Calculated properties

formula; space group; system; functional; result
Ir2NiGa; P4/mmm; -; PET-OMat-S (machine-learned potential); wavenumber of the lowest-lying optical phonon at the Brillouin zone centre (negative if imaginary) 54.72 1/cm
K2PdClBr3; Amm2; -; r2SCAN meta-GGA; static relative permittivity 5.1
AgLaMgSi2; I-4m2, tetragonal; -; DFT (PBEsol); volume 19.8 Å3/atom
Li2Pb2S3; C2/m, monoclinic; -; rVV10; directional harmonic mean hole mass ⟨1/mh*⟩⁻¹ 0.688 mₑ
IrTe2Tl; P-3m1, trigonal; -; SevenNet-0 (machine-learned potential); "Hill-averaged shear modulus GH 9.28 GPa; polycrystalline Young's modulus (Hill) 25.63 GPa; single-crystal elastic constant C11 64.78 GPa; single-crystal elastic constant C12 43.67 GPa; single-crystal elastic constant C13 25.76 GPa; single-crystal elastic constant C33 33.99 GPa"
TlGaPBi; Cc; -; r2SCAN meta-GGA; volume 29.2 Å3/atom
Ga2MgSe3Te; P1, triclinic; under uniaxial strain of +0.75% in the [010] direction; HSE06 hybrid DFT; theoretical band-gap energy 2.57 eV
AlNiZr2; Pmm2, orthorhombic; -; DFT (PBEsol); formation energy per atom -0.32 eV/atom
Co2CuMnN; P4/mmm, tetragonal; -; DFT (PBEsol); "transverse wave speed cT in a polycrystalline solid 3.369 km s⁻¹; Debye temperature from elastic constants 518.6 K"
NaPRb2; P63/mmc, hexagonal; -0.75% biaxial strain parallel to (0001); HSE06 hybrid DFT; εzz (z normal to the (0001) plane) 1.032 %
Bi2STe3; P1, triclinic; -; HISS+SOC; theoretical band-gap energy 0.16 eV
EuAs2O4I; P4/mmm; -; HSE06 hybrid DFT; net magnetic moment μ 0.75 μB per atom